Calculated properties

RbLi2CrO4 (I-42m) (spins alternating (110) planes) was studied in hybrid DFT (HSE06), where its computed electronic band gap equals 2.59 eV.